{"formula": "Ce₂Os₂I", "sg": "P-6m2, no. 187", "xc": "r2SCAN", "remark": "the magnetic order is undecided", "largest atomic moment [μB]": 1.06, "magnetisation [T]": 0.25, "size of the spin polarisation at Fermi level [%]": 17, "lead of parallel spins over the best other order [meV per magnetic atom]": 1.2}
{"formula": "SnSe, doped with 10^19.5 cm⁻³ Na, grown at 500 °C with anion share 1", "xc": "VASP (PBEsol with hybrid band edges)", "remark": "in holes, at the solubility limit", "log10 of the doping limit per cm³": 20.05}
{"formula": "LaPd3Ga2", "sg": "P6/mmm", "xc": "r2SCAN", "energy of formation [eV/atom]": -0.8}
{"formula": "SrCuSb", "sg": "P63/mmc", "xc": "r2SCAN+rVV10", "calculated band gap [eV]": 0.1}
{"formula": "Pt overlayer on Pd/Re(0001) held at 150 °C", "xc": "RPBE energies in a Boltzmann average over cells with 0 to 3 CO", "CO coverage [ML]": 0.25}
{"formula": "(311)-oriented rock-salt VH surface", "xc": "r2SCAN", "surface energy [J/m2]": 1.8}
{"formula": "NaPd3H2", "sg": "Cmmm", "xc": "r2SCAN+rVV10", "volume [Å³/atom]": 11}
{"formula": "La₈Sb₇", "sg": "Fm-3m, no. 225", "xc": "r2SCAN", "density [g/cm³]": 5.88, "cohesive energy [eV/atom]": 4.67, "states at Fermi level [per eV per atom]": 0.54}